{"formula": "clean (-111) face of HfO2 in the monoclinic phase", "case": "F atom (bonded to Cl) of intact adsorbed ClF3, surface concentration Γ = 0.76 nm⁻²", "xc": "r2SCAN on r2SCAN+rVV10 geometries", "remark": "at best metastable, as a reacted form is lower; less sure, as electrons probably drifted into a level that the hole pulls down", "q_Bader(F) with the core hole (hole charge included) [e]": 0.09, "change in adsorbate Bader electron population from the ground state to the core-hole state (overestimates electron transfer)": 0.48}
{"formula": "wurtzite (B4) ZnO with a bare (10-10) surface", "case": "F atom (in ClF2; bonded to Cl, and to Zn of the surface) of reacted ClF3 (split into ClF2 (on O and Zn) and F (on Zn)), surface concentration Γ = 0.75 nm⁻²", "xc": "r2SCAN on r2SCAN+rVV10 geometries", "remark": "other products may be lower; less sure, as electrons probably drifted into a level that the hole pulls down", "q_Bader(F) with the core hole (hole charge included) [e]": 0.01, "change in adsorbate Bader electron population from the ground state to the core-hole state (overestimates electron transfer)": 0.35}